Calculated properties

Compound, Symmetry, Functional, Shear modulus [GPa], Modulus of elasticity [GPa]
cubic B6 Ir8 Ni13 Si2, "Fm-3m, cubic", DFT (r2SCAN), 76, 209